compound  system  method  remark  result
CH$_3$N(CH$_2$)CHCH* → CH$_3$N(CH)CHCH* + H* on Co/Si-terminated CoSi$_2$(110)  -  harmonic transition-state theory on rev-vdW-DF2  this method missed its lab check on barriers  log10 of the forward rate coefficient in s⁻¹ at 200 °C 9.3; log10 of the forward rate coefficient in s⁻¹ at 300 °C 10.2; log10 of the forward rate coefficient in s⁻¹ at 400 °C 10.8; log10 of the site-normalized backward rate constant in s⁻¹ at unit coverages, 300 °C 8.9
amorphous InGaZnO4 of low density (5.24 g/cm³)  In atom (bonded to 5 O; 2.84 Å from the defect) at interstitial H (charge +1; as a hydroxyl; nearest metals Zn at 2.4 Å, Zn at 2.4 Å, Zn at 2.7 Å, In at 2.8 Å and Ga at 2.9 Å)  r2SCAN  not checked against measurements; a learned potential made the glass; includes a lasting rearrangement of the glass; without the cell's charged background, about 0.2 eV higher per unit of positive charge; with the core hole its sign may differ  initial-state In 1s core-level binding energy shift relative to the In average in the defect-free film -0.57 eV; In 1s binding energy shift in the initial-state approximation, relative to the same atom without the defect 0.00 eV